Simulation summary

Q: What does r2SCAN+D3(BJ) give for orthorhombic NaYZr2O6 [No. 38]?
A: The electron effective mass is 0.51 electron masses.